Computed values

crystal, system, theory, ΔE_sub [eV]
tetragonal perovskite lead titanium oxide, "Te_{Pb} center, 1/8 substitution", r2SCAN+rVV10, 3.93